Simulation summary

Formula & Space group & Theory & Remark & ΔH$_{mix}$ relative to Mg$_{2}$ScAs$_{2}$ (P$\bar{3}$m1) and Zn$_{2}$ScAs$_{2}$ (P$\bar{3}$m1) [meV atom⁻¹] \\
\hline
MgZnScAs2 & P3m1 & DFT-PBEsol & doubtful: the cell and its end members may not have kept one structure & -5.688 \\